Simulation summary

Mn on Ga's site next to Zn on Ga's site in wurtzite GaN [P63mc] (charge -1, spin 2, about Cs symmetry, nucleus: Ga with 4 N at 1.92 to 1.95 Å, 3.2 Å from the atom with the most spin, mean of 2 alike) was studied in DD-PBE0 on HSE06 geometries, where its nuclear quadrupole coupling constant (NQCC) of gallium-69 equals -4.28 MHz and its Voronoi spin population of the atom equals 0.012 electrons.